DFT results

[r²SCAN] HgTa8 (I4/mmm, no. 139), on the lattice of Ta8Zn: average nearest-neighbour interatomic distance = 2.819 Å, average distance from the Hg site to its 14 nearest neighbors = 3.056 Å
[r²SCAN] V3Mn4Ga (R-3m), on the lattice of V3Mn4Si (remark: doubtful): net magnetic moment μ = 0.3 μB/atom
[SevenNet-0 (machine-learned potential)] Ge2Mg2STe3 (P4/mmm, no. 123): C44 = 20.85 GPa, Poisson's ratio νH in the Hill approximation = 0.256, polycrystalline P-wave velocity = 4.267 km/s, isotropic aggregate VS = 2.443 km/s, elastic-constant Debye temperature TD = 274.6 K
[GGA-PBEsol] Ba2GaVO6 (Fm-3m): enthalpy of formation = -2.6 eV/atom
[r²SCAN] Bi2ZnO6 (Pnnm, no. 58), on the lattice of NiBi2O6: strong-absorption edge at α = 10 × 10⁴ cm⁻¹ = 1.115 eV, optical reflectivity at a wavelength of 589 nm = 26.72 %, 589 nm refractive index = 2.443, absorption index k at 589 nm = 1.217, 193 nm refractive index = 1.798, absorption index k at 193 nm = 0.654
[r2SCAN+rVV10] Sc2SeTe2 (R3m), -1.2% biaxial strain in the (0001) plane: electron effective mass = 0.51 m0
[TASK] Se2S (P1, no. 1) (remark: doubtful): hole effective mass mh* harmonically averaged over directions = 2.082 m0
[optB88-vdW] Lu3Si5N9O (Pbcm, no. 57): calculated minimum vertical band gap = 3.210 eV